Calculated properties

Within vdW-DF3-opt1, La2PbI2 in R-3m, rhombohedral (+1% biaxial strain in the (001) plane) is found to have an orientationally averaged effective hole mass (harmonic average) of 0.597 m_e, an energy relative to the unstrained structure of 1.247 meV per atom and an avg. in-plane stress (+ = tension) of 0.521 GPa.
Within HSE06, Sc4SnSe3 in Cmmm, orthorhombic (-0.75% biaxial strain in the (010) plane) is found to have a computed Eg of 0.00 eV.
Within PBEsol, wolframite-type GaTaO4 (+2% biaxial strain in the (001) plane) (remark: doubtful) is found to have an orientationally averaged effective hole mass (harmonic average) of 1.845 m_e.
TaPd in R-3m, rhombohedral was studied in PBEsol, where its N(E) within ~0.2 eV of EF equals 0.829 states/eV per atom, its average electron speed at the Fermi level equals 5.016 10⁵ m/s, its Voigt–Reuss–Hill shear modulus equals 73.95 GPa, its Young's modulus E in the Hill approximation equals 199.1 GPa, its ΔE relative to P4/nmm equals 223.7 meV per atom and its ν (Hill average) equals 0.346.
NbMo2S4 in C2/m, monoclinic was studied in PBEsol+SOC, where its N(E) within ~0.2 eV of EF equals 0.442 states/eV per atom.
Pd2Ni in P-3m1, trigonal was studied in PBEsol, where its K0 equals 204 GPa.
Ca3Ga4Si2 in C2/m (-2% uniaxial strain along [100]) was studied in r2SCAN, where its a equals 11.17 Å, its lattice constant b equals 4.159 Å, its c equals 8.463 Å, its ρ equals 3.878 g/cc, its nearest-neighbor distance averaged over all atoms equals 2.644 Å and its shortest Ga–X distance (X in the first shell) equals 2.388 Å.
Within r2SCAN+D3(BJ)-ATM, CaSO in Imm2 is found to have an electron band mass of 0.49 m_e.